DFT results

According to LDA, the (001) face of Ca₂N₂Rh [I4/mmm, no. 139] (6.1 Å slab) has a density of states within about 0.2 eV of the Fermi level of 0.874 states/eV per atom.